1. In-doped ZnTe (F-43m, 5.6×10²⁰ cm⁻³, 3.12% of Zn sites substituted), ordered neutral dopants, r2SCAN+rVV10 lattice parameters of the pristine host, spin-orbit coupling neglected: TASK on r²SCAN geometries (remark: not checked against measurements) computed centroid of the majority-spin In s-derived in-gap level, measured from the valence band maximum 1.97 eV, computed majority-spin In s in-gap band minimum relative to the VBM 1.71 eV, computed top of the majority-spin In s level in the gap above the valence band edge 2.04 eV, fractional occupation of the majority-spin In s level within the gap 100 %, In projection of the majority-spin In s-like in-gap band 28 %